According to r2SCAN ΔSCF on r2SCAN+rVV10 geometries, a surface O atom (bonded to Si, and to Hf of the adsorbate; 0.1 Å above the adsorbate-free surface's top heavy atom) beside the adsorbed product of the step O-Hf(MeCp)2(OMe)* + H2O + H2O → O-Hf(MeCp)2(OH)* + MeOH + H2O (earlier: Hf(MeCp)2Me(OMe) binds at O-H and loses Me as CH4) on α-cristobalite SiO2(101) with 4.9 single silanols per nm² (coverage 0.61 per nm²) (remark: its lab check passed, but had no case like this; the product may have lower forms) has an O 1s BE (vs. E_vac of the adsorbate-free surface, one-point calibration to experiment) of 536.46 eV, an O 1s core-level shift with respect to the substrate line of -1.51 eV, an initial-state contribution to the O 1s core-level shift relative to the substrate peak of -0.76 eV and a final-state (screening) contribution to the O 1s binding energy shift from the substrate line of -0.75 eV.
At the HSE06 ΔSCF on r2SCAN+rVV10 geometries level, an O atom (in ClMoO2; bonded to Mo, and to Hf of the surface) of reacted MoO2Cl2 (split into ClMoO2 (on Hf and O) and Cl (on Hf)) on clean monoclinic HfO2(001) surface (areal coverage of 0.95 per square nanometer) (remark: its lab check passed, but had no case like this; the surface is metastable, as it has a lower form; other products may be lower) shows an O 1s BE (vs. E_vac of the adsorbate-free surface, one-point calibration to experiment) of 536.28 eV and an O 1s core-level shift with respect to the substrate line of 0.23 eV.